Simulation summary

| crystal | symmetry | case | functional | remark | E_bind (> 0 attractive, < 0 repulsive) [eV] |
|---|---|---|---|---|---|
| Mo | Im-3m | Cu-S complex formed by replacing two Mo atoms with one Cu and one S, 108-site supercell, 2.96 Å apart, on lattice sites 2.73 Å apart, sharing no host neighbours | DFT (r2SCAN) | this method missed its lab check on indium's pairs in Cu and Ag | 0.117 |